Computed values

A Zn atom (bonded to 4 O; 2.41 Å from the defect) at an O vacancy holding one H (charge +1; as H on metal; the missing O was bonded to 1 In, 1 Ga and 1 Zn; nearest metals In at 1.9 Å, Ga at 2.3 Å, Zn at 2.4 Å, In at 2.8 Å and In at 3.4 Å) in glassy InGaZnO4 was studied in LAK on r²SCAN geometries (remark: such values missed their lab check; a learned potential made the glass), where its ⁶⁷Zn quadrupole coupling C_Q (eQV_zz/h) equals 34.8 MHz.